## V4Mo3Pd (P4/mmm)
r²SCAN results
Pd NQCC (absolute value): 5.89 MHz
highest NQR transition frequency for Pd: 1.77 MHz